Formula & Method & Minimum adatom–Cu distance at the TS of the lowest-barrier hop [Å] & Vertical distance above the clean surface's outermost atom at the saddle of the minimum-barrier hop [Å] & q_Bader at the saddle point of the easiest hop [e] & Unsigned Hirshfeld spin moment of the adatom in the transition state for the easiest hop [μB] \\
\hline
Cr adatom on Cu(110) & r²SCAN+rVV10 & 2.43 & 1.34 & 0.56 & 4.40 \\